First-principles data

## 2H-aluminum nitride, substitutional Na impurity at the Al site (Na_Al), at the defect's most favorable μ limit
r²SCAN with HSE06 band edges results
remark: further charges may be stable
ΔE_f(q = -1) with the Fermi energy at the VBM: 6.72 eV
ΔE_f(q = -2) with the Fermi energy at the VBM: 8.99 eV

## Hf3O3N2 (Cm), N vacancy, site 2a at 0.82 0 0.06
DD-RSH-CAM results
remark: further charges may be stable
(3+/2+) level relative to the valence band maximum: 2.28 eV
(3+/2+) level's depth below the conduction band minimum: 3.08 eV
(2+/+) level relative to the valence band maximum: 2.97 eV
(2+/+) level's depth below the conduction band minimum: 2.40 eV
(+/0) level relative to the valence band maximum: 4.51 eV
(+/0) level's depth below the conduction band minimum: 0.85 eV

## ordered Ga0.75Al0.25Sb (P-43m), substitutional O impurity at the Sb site (O_Sb), at the defect's most favorable μ limit
r²SCAN+rVV10 with HSE06 band edges results
remark: further charges may be stable
ΔE_f(q = +1) with the Fermi energy at the VBM: 3.91 eV
ΔE_f(q = 0) with the Fermi energy at the VBM: 4.41 eV
ΔE_f(q = -1) with the Fermi energy at the VBM: 4.75 eV

## Se4TiV (C2/m)
r²SCAN+rVV10 results
calculated band gap energy E_g of the free-standing monolayer: 0.00 eV

## β-silicon carbide, H–vacancy complex (H_i–V_C)
DFT (r2SCAN) results
pairing energy (positive = bound) for V_C^{••} + H_i′ -> (V_C–H_i)^{•}: 2.43 eV
pairing energy (positive = bound) for V_C^{•} + H_i′ -> (V_C–H_i)^{×}: 2.11 eV

## magnesium indium sulfide (211) surface (Fd-3m), terminated by half a layer of In2S4 over S
DFT (r2SCAN) results
outward displacement of the outermost In atoms relative to the slab centre: -2.00 Å

## AgZn3GaS5 (P1), Ag vacancy, site 1a at 0.5 0.13 0.4
r²SCAN with HSE06 band edges results
remark: further charges may be stable
ZPL of the conduction-band-to-defect transition (initial charge state 0): 2.53 eV
Franck-Condon shift d_FC for capture of an electron by a center of charge 0: 0.86 eV
mean phonon energy ħω for electron capture at q = 0: 17 meV
lower bound on the Huang–Rhys factor S for electron capture in charge state 0: 50.0
classical barrier for nonradiative electron capture in the 0 charge state: 0.81 eV
PL peak position for radiative electron capture by the 0 charge state: 1.67 eV

## ordered Ca3SbAs0.5P0.5 (P2_1/c), Sb-on-As antisite defect (Sb_As), at the defect's most favorable μ limit
r²SCAN+rVV10 with HSE06 band edges results
ΔE_f(q = +2) with the Fermi energy at the VBM: 0.73 eV
ΔE_f(q = +1) with the Fermi energy at the VBM: 0.52 eV
ΔE_f(q = 0) with the Fermi energy at the VBM: 0.64 eV

## As3SbSe6 (P2_1/m), neutral As monovacancy (V_As), Wyckoff 2e, x = 0.91, y = 0.25, z = 0.15, arsenic-rich growth conditions
r²SCAN+rVV10 results
unrelaxed defect formation energy: 2.52 eV

## magnesium cyanamide (10-14) surface (R-3m), terminated by N over MgC, from the bulk band edges
hybrid DFT (HSE06) results
IP: 6.80 eV

## YSbS3 (P21/m), interstitial Sb
r²SCAN+rVV10 with HSE06 band edges results
remark: further charges may be stable
(3+/+) level relative to the valence band maximum: 0.65 eV
(3+/+) level's depth below the conduction band minimum: 0.74 eV

## CoO6OsSr2 (001) surface (I4/m), terminated by CoOsO4 over Sr2O2 and, on the other side, terminated by Sr2O2 over CoOsO4
DFT (r2SCAN) results
mean surface excess energy per unit area: 1.23 J/m2
average isotropic surface stress (positive = tensile): 1.9 N/m

## hexagonal lanthanum(III) oxide, interstitial Ca (Ca_i) diffusion, q=+2
RPA+ on HSE06's orbitals results
remark: this method missed its lab check
migration barrier in the (0 0 1) plane: 1.64 eV

## Y2OS2 (P21/c), (001) surface, ending in S over S and O, from the bulk band edges
DFT (r2SCAN) results
electron affinity χ: 3.43 eV

## wurtzite magnesium selenide (11-20) surface (P6_3mc), terminated by MgSe over MgSe
r²SCAN+rVV10 results
surface energy: 0.60 J/m2

## α-quartz-type gallium orthoarsenate, As-on-Ga antisite defect (As_Ga)
DD-RSH-CAM results
remark: further charges may be stable
(2+/0) level relative to the valence band maximum: 4.58 eV
(2+/0) level's depth below the conduction band minimum: 3.37 eV